Computed values

Hf₂CN (#12)
functional: DFT (PBEsol)
DOS near EF (about ±0.4 eV): 0.204 states/eV per atom

HfZrN₂ (#6)
functional: DFT (PBEsol)
DOS near EF (about ±0.4 eV): 0.305 states/eV per atom

FeRu₃ (#221)
functional: r2SCAN meta-GGA
remark: doubtful
DOS near EF (about ±0.4 eV): 0.855 states/eV per atom
DOS spin polarization near EF: 12.93 %
maximum spin magnetic moment on a single atom: 2.866 Bohr magnetons

LiCdSn (P63/mmc), Zn substituting for Sn, 25% Zn
functional: LAK
DOS near EF (about ±0.4 eV): 0.204 states/eV per atom

Ti₄Co₇Ge₆ (#229)
functional: DFT (PBEsol)
DOS near EF (about ±0.4 eV): 0.624 states/eV per atom

VMoN2 (P-6m2)
functional: LAK
DOS near EF (about ±0.4 eV): 0.474 states/eV per atom

In2TeP (R-3m), Se substituting for P, 1 in 7
functional: DFT (PBE)
DOS near EF (about ±0.4 eV): 0.254 states/eV per atom

NbMo3S7Se (P3m1), P substituting for S (site 6 of 7), 1 in 21
functional: DFT-LDA
DOS near EF (about ±0.4 eV): 0.216 states/eV per atom

TaNbCr4 (F-43m), Mn substituting for Ta, 1 in 4
functional: optB88-vdW
DOS near EF (about ±0.4 eV): 1.033 states/eV per atom
DOS spin polarization near EF: 4.08 %
total spin magnetic moment of the cell: 4.313 Bohr magnetons
maximum spin magnetic moment on a single atom: 2.991 Bohr magnetons

NbWS₂Se₂ (#187), chlorine-for-selenium substitution, 25% Cl doping
functional: GFN1-xTB (tight binding)
DOS near EF (about ±0.4 eV): 0.395 states/eV per atom

BaIr2P2 (I4/mmm), neutral Ir-on-P antisite, 25-atom cell
functional: DFT-LDA
DOS near EF (about ±0.4 eV): 0.335 states/eV per atom

B33 ZrNi, manganese-for-nickel substitution, 25% Mn doping
functional: DFT (PBEsol)
DOS near EF (about ±0.4 eV): 0.994 states/eV per atom

YMnCo (Imma), neutral Y vacancy, 36-atom cell
functional: DFT (PBEsol)
DOS near EF (about ±0.4 eV): 1.161 states/eV per atom
DOS spin polarization near EF: -10.88 %
total spin magnetic moment of the cell: 31.17 Bohr magnetons
maximum spin magnetic moment on a single atom: 2.397 Bohr magnetons

NiSi (Pmmn), Pt substituting for Ni, 1 in 16
functional: DFT (PBEsol)
DOS near EF (about ±0.4 eV): 0.274 states/eV per atom

PdGa5 (I4/mcm), Si substituting for Ga (2-fold site), 1 in 20
functional: r2SCAN meta-GGA
DOS near EF (about ±0.4 eV): 0.225 states/eV per atom

CsK₃ (#123)
functional: PBE+D3(BJ)
DOS near EF (about ±0.4 eV): 0.882 states/eV per atom